Simulation summary

r²SCAN+rVV10 predicts that an O atom (in C11H10Co2O5; bonded to C) of the adsorbed product of the step CCTBA → CO* + C11H10Co2O5* (CCTBA dissociates at its Co-C bond) on bare Mo(110) (coverage 0.89 per nm²) (remark: the product may have lower forms) has an O–C bond length of 1.14 angstrom and a height h above the top non-H atom of the adsorbate-free slab of 4.5 angstrom. DFT (PBEsol) gives the band of the bend of NH bonded to C and two Co (mixed with the bend of CH bonded to two C; the highest in wavenumber of 3 such; one mode per cell) at the reacting site after the step aniline → NHPh* + H* (aniline dissociates at a bond to H) on uncovered (0001) face of cobalt (slab model with a cell area of 0.8 nm²) (remark: not checked against measurements; the product may have lower forms) an IR intensity per cell with the field normal to the surface of 0.9 km/mol. DD-RSH-CAM gives Ir on Hf's site in HfO2 (Pca21) a lowest stable net charge of -5 e. HSE06 on r²SCAN geometries predicts that Ge on Si's site at the C core of the basal 90° Shockley partial in SiC (P63mc) (4H polytype, Burgers vector 1/3⟨1-100⟩, line along ⟨11-20⟩, glide plane (0001), core structure: glide set, with the single-period reconstruction, one defect per 12.3 Å of line) (remark: the same calculation in r2SCAN missed its lab check in Si) has a defect–dislocation interaction energy, attraction counted as positive, Fermi energy 0.51 eV above the valence band edge of 0.26 eV and a defect–dislocation interaction energy, attraction counted as positive, Fermi energy 2.61 eV above the valence band edge of 0.26 eV. r2SCAN meta-GGA gives interstitial B in alpha-quartz SiO2 (P3221) (net spin 0 μB at charge +1 and 1 μB at charge 0, in a metastable form at charge 0) (remark: one charge is never the lowest (negative U); from an extrapolated curve; such values missed their lab check) an E_rel (q = 0, from the q = +1 geometry) of 1.66 eV and a Huang-Rhys parameter for charge state 0, from the relaxed geometry of charge state +1 of 63. RPBE//rev-vdW-DF2 gives the reaction Co(cyclo[C(CHCH3)CHCHCHCH])(EtCp)* → Co(EtCp)* + cyclo[C(CHCH3)CHCHCHCH]* on Si-terminated CoSi2(111) precovered with 16.1 Si per nm² (periodic surface cell of 1.49 square nanometres) (remark: this method puts whole depositions too far uphill) a ΔEr (each adsorbed species calculated separately) of -0.92 eV. BEEF-vdW on rev-vdW-DF2 geometries gives an ordered monolayer of the sulfonic acid C4H10O3S (R-SO3H → RSO3* + ½ H2, R = butyl) on clean Ag(111) single-crystal surface (4.63 molecules per square nanometre, with 1 in the computational cell) (remark: not checked against measurements) an energy of reaction per attached molecule starting from the unfunctionalised substrate and the gas (negative if downhill) of -0.73 eV and a Φ_bare of 4.64 eV. r²SCAN+rVV10//rev-vdW-DF2 gives CH3CH2I* → CH2CH2I* + H* on Cp-precovered Ru(0001) (1.9 Cp/nm²) (periodic surface cell of 1.59 square nanometres) (remark: the same calculation in rev-vdW-DF2 missed its lab check on clean surfaces' barriers; any barrier to entering the layer is left out; the saddle is mainly another motion than the bond's breaking; a reactant or product has no intact minimum; further bonds break past the saddle) an Ea,app (from the gas-phase reactant) of -1.29 eV. HSE06 hybrid DFT gives the tungsten interstitial (W_i) in wurtzite BeO (lowest-energy structure on the migration pathway) (remark: a rival form or path lies close; not checked against measurements) a ΔV_rel (q = +2, EF = EV) of 22.2 Å3 and an Ω_rel for q = +2 with EF at the conduction-band minimum of 38.2 Å3. HSE06//r²SCAN+rVV10 predicts that the reaction HF(g) → F(surface) + 1/2 H2(g) on initially clean Si(111)-(2×2) adatom–rest-atom surface after adsorption of 10.4 F atoms per nm² (in-plane supercell area: 1.53 nm2) (remark: r2SCAN+rVV10 missed its lab check on metals; a rebuilt layer, which a real surface needn't reach) has a mean energy change of the reaction on going from zero to this coverage of -1.70 eV. ωB97M-V//ωB97X-D3(BJ) predicts that the gas-phase dissociation SiCl3(hfac)⁻ → SiCl3 + hfac⁻ (hfac: hexafluoroacetylacetonato) (remark: not checked against measurements) has an E_diss at 0 K of 3.12 eV. r²SCAN ΔSCF on r²SCAN+rVV10 geometries predicts that a C atom (in C5H7CuO2; bonded to O and 2 C; one of 2 alike) of the adsorbed product of the step Cu(acac)2 → Cu(acac)* + acac* on uncovered (111) face of rhodium (at a coverage of 1.01/nm²) (remark: its lab check passed, but had no case like this; the product may have lower forms) has an EB(C 1s) (EF = 0, calibrated to one experimental line) of 285.95 eV. r²SCAN+rVV10//rev-vdW-DF2 predicts that atomic H adsorbed on Ir(211) precovered with 5.5 O per nm² (1.09 nm² cell) (remark: the same calculation in rev-vdW-DF2 missed its lab check on clean surfaces) has a formation energy referenced to gas-phase H2 of -0.55 eV and an adsorption energy difference from the bare surface (positive if weaker) of 0.36 eV. PBEsol on r²SCAN geometries gives Ti on W's site in amorphous Ru46W28N26 (mean over sites) (remark: not checked against measurements; a learned potential made the glass; only 2 sites gave a value) a substitutional defect formation energy (bulk Ti and bulk W reservoirs) of -1.86 eV. rev-vdW-DF2 predicts that SiH2I2 on the Ni/Si-terminated (111) surface of NiSi at an initial Cl coverage of 6.9 atoms nm⁻² (periodic surface cell of 1.16 square nanometres) (remark: this method missed its lab check on clean surfaces; it may split as it lands; an adsorbed state may be short-lived; it binds differently on the clean surface) has an adsorption energy difference from the bare surface (positive if weaker) of 0.21 eV. optB88-vdW on rev-vdW-DF2 geometries predicts that an ordered monolayer of the phosphonic acid C6H2F5O3P (R-PO(OH)2 → RPO3H* + H*, R = pentafluorophenyl, H* on a surface anion) on bare α-Al2O3(0001) (2.04 molecules per nm², 2 per cell) (remark: this kind of calculation missed its lab check; such changes were mostly too negative; protons moved, so the layer isn't quite the equation's product; includes a rearrangement of the surface) has a ΔWF upon coating (vacuum-level offset, band bending not included) of 1.09 eV.